Within r2SCAN+U+rVV10, TlFe2AuI8 (C2/m) is found to have an average Bader volume per Tl atom of 34.8 Å3, an average Bader volume per Fe atom of 14.6 Å3, an average Bader volume per Au atom of 23.8 Å3 and an average Bader volume per I atom of 47.1 Å3.
Within r2SCAN, SrAuIn (P6̄m2) is found to have a magnitude of C_Q(In) of 316 MHz and a maximum indium nuclear quadrupole resonance (NQR) frequency of 52.7 MHz.